At the ωB97M-V//ωB97X-D3(BJ) level, the gas-phase dissociation CrO2(NMe2)2⁻ → CrO(NMe2)2 + O⁻ (remark: not checked against measurements; the double hybrid and the other functionals disagree) shows a dissociation energy at 0 K of 5.33 eV.
At the ωB97M-V//ωB97X-D3(BJ) level, the gas-phase dissociation AlMe(NMe2)2⁺ → AlMe(NMe2) + NMe2⁺ (rearranged) (remark: not checked against measurements) shows a dissociation energy at 0 K of 2.23 eV.
According to ωB97M-V//ωB97X-D3(BJ), the gas-phase dissociation Nb(O)H(OiPr)2⁻ → NbH(OiPr)2 + O⁻ (remark: not checked against measurements) has a dissociation energy at 0 K of 6.62 eV.
According to ωB97M-V//ωB97X-D3(BJ), the gas-phase dissociation AlMe2(iPr-amd)⁻ → AlMe2⁻ + iPr-amd (iPr-amd: N,N'-diisopropylacetamidinato) (remark: not checked against measurements; the ion is at best metastable; a dipole-bound anion wouldn't show in this basis) has a dissociation energy at 0 K of 3.74 eV.